{"compound": "CsTmCdTe3", "space_group": "Cmcm", "method": "SCAN", "remark": "4f levels left out", "computed band gap [eV]": 1.82, "experiment": "band gap = 2.01 eV (orthorhombic)"}
{"compound": "NiNb2O6", "space_group": "Pbcn", "method": "PBE+D3", "remark": "D3 may have made this false", "computed band gap [eV]": 1.36, "experiment": "band gap = 2.2 eV (columbite-type orthorhombic)"}